formula & space group & system & theory & remark & result & observed \\
\hline
ordered Ta$_{0.5}$Nb$_{0.5}$C & R$\bar{3}$m, rhombohedral & $\mathrm{P_{C}}$ defect, on 1 of 14 sublattice sites & PBEsol & - & electronic density of states near the Fermi level (within about 0.4 eV) 0.342 states/eV per atom & - \\
ZrHfS$_{2}$Te$_{2}$ & - & $\mathrm{As_{S}}$ defect (next to 2 Hf and 1 Zr) in a sheet, on 1 of 12 sublattice sites & LDA & doubtful: the k-mesh, or the interpolation on it, may be too coarse & workfunction 5.40 eV & - \\
TaN (tantalum mononitride) & - & thin (11$\bar{2}$0)-oriented layer, ~10 Å thick, outermost Ta replaced by W & HSE06 & doubtful: this k-mesh is coarse for a metal & workfunction 4.93 eV & - \\
ordered In$_{0.5}$Ga$_{0.5}$Se & R3m, rhombohedral & - & r2SCAN+D3(BJ) & - & calculated direct gap E$_{g}$,dir 0.720 eV & - \\
scandium indium nitride (Sc$_{5}$InN$_{6}$) & P$\bar{3}$m1, trigonal & $\mathrm{In_{Sc}}^{0}$ defect (site 3 of 3), 36-atom simulation cell, with respect to the elemental phases & SevenNet-0 (machine-learned potential) & - & defect formation enthalpy ΔH$_{f}$ 4.18 eV & - \\
silver aluminum gallium oxide (Ag$_{2}$AlGaO$_{4}$) & P2/m, monoclinic & - & SevenNet-l3i5 (machine-learned potential) & - & mixing energy relative to AgGaO$_{2}$ and AgAlO$_{2}$ in the R$\bar{3}$m structure 4.908 meV atom⁻¹ & - \\
rubidium potassium platinum chloride (RbKPtCl$_{6}$) & F$\bar{4}$3m, cubic & - & PBE & - & B$_{0}$ 12 GPa & - \\
HfSTe & P3m1 & - & PBE+D3(BJ) & - & electronic density of states near the Fermi level (within about 0.4 eV) 0.222 states/eV per atom & - \\
NiSi2 & Fm-3m & (111) surface, 15.6 Å film & PBE & - & workfunction 4.57 eV & NiSi2 (Fm-3m): work function = 5.03 eV \\
InGaSSe & R3m & - & PBE+D3(BJ) & without LO-TO splitting & highest-frequency Γ mode without LO–TO splitting 300 cm^-1 & - \\
ordered Hf$_{0.5}$Zr$_{0.5}$O$_{2}$ & Pban, orthorhombic & $\mathrm{V_{Zr}}^{0}$ defect, 24-atom simulation cell, with respect to the elemental phases & WC & doubtful: it includes the strain energy of another functional's geometry & defect formation enthalpy ΔH$_{f}$ 16.63 eV & - \\
ZnSnO3 & C2/m & (001) surface, 5.9 Å film & PBEsol & - & E$_{vac}$ − E$_{CBM}$ 5.67 eV & - \\
Sn$_{2}$GeSiO$_{8}$ & I$\bar{4}$, tetragonal & $\mathrm{V_{Sn}}^{0}$ defect (8-fold site), periodic cell with 24 atoms & PBEsol & - & net spin magnetization integrated over the cell 4 Bohr magnetons; largest on-site spin moment 0.449 Bohr magnetons & - \\
TiSiC2 & P63mc & (10-10) surface, 13.8 Å film & AM05 & - & ionization energy 3.32 eV & - \\
ordered Si$_{0.5}$Ge$_{0.5}$ & P$\bar{3}$m1, trigonal & (11$\bar{2}$0) facet, 5.9 Å slab, dangling bonds saturated with H & LDA & - & ionization energy 5.21 eV & - \\
intermetallic AgCuIn$_{4}$ & I422, tetragonal & (100) facet, 6.8 Å thick film & PET-OMAD-S (machine-learned potential) & - & specific surface energy 0.65 J m⁻² & - \\
BiSbSe$_{3}$ & R3m, rhombohedral & two-dimensional structure, 1L nanosheet & HSE06 & doubtful & E$_{vac}$ − E$_{CBM}$ 4.87 eV & - \\
niobium tungsten molybdenum sulfide (Nb$_{2}$WMoS$_{8}$) & P3m1, trigonal & - & PBE+D3(BJ) & - & lattice parameter a 3.224 angstrom; cell parameter along the c axis 23.94 angstrom & - \\
CSi$_{3}$ & R3m, rhombohedral & - & PET-OMAD-S (machine-learned potential) & - & ΔE$_{f}$ 0.24 eV per atom & - \\
Hf4C3N & R-3m & (11-20) surface, 6.6 Å film & SevenNet-l3i5 (machine-learned potential) & - & specific surface energy 2.88 J m⁻² & - \\
anti-PbCl2-type rubidium sulphide & - & (010) facet, 7.6 Å thick film & PBEsol & - & E$_{vac}$ − E$_{CBM}$ 1.41 eV & - \\
TiMo & C2/m & - & PET-OMat-S (machine-learned potential) & - & mean atomic volume 16.2 A^3/atom & - \\
AlGaNP & P3m1, trigonal & - & PBEsol & without LO-TO splitting & highest-frequency Γ mode without LO–TO splitting 663 cm^-1 & - \\
intermetallic AuCu$_{3}$Sn$_{4}$ & C2/m, monoclinic & - & PET-OMat-S (machine-learned potential) & without LO-TO splitting & highest-frequency Γ mode without LO–TO splitting 211 cm^-1 & - \\